Computed values

Compound	System	Functional	Remark	Initial-state Se 3d core-level binding-energy shift relative to the perfect crystal (single atom 3.5 Å from the defect center, lower value of the 2 inequivalent sites at that distance) [eV]	Initial-state ΔE_B(Se 3d) w.r.t. perfect crystal (one atom at r = 3.5 Å from defect center, higher-valued of 2 site types at this r) [eV]	Initial-state Se 3d core-level binding-energy shift relative to the perfect crystal (single atom 3.8 Å from the defect center, lower value of the 2 inequivalent sites at that distance) [eV]	Initial-state ΔE_B(Se 3d) w.r.t. perfect crystal (one atom at r = 3.8 Å from defect center, higher-valued of 2 site types at this r) [eV]	ΔE_B(Se 3d) w.r.t. perfect bulk (initial-state approx., 1 atom, 3.9 Å from defect center) [eV]	ΔE_B(W 4f) w.r.t. perfect bulk (initial-state approx., 1 atom, 4.0 Å from defect center) [eV]
2H-tungsten diselenide	defect pair of the W vacancy and the W vacancy, 2H polytype, at the measured lattice, charge 0	r²SCAN	such values missed their lab check, which had only other elements	-0.78	-0.41	-0.44	0.12	-0.66	0.19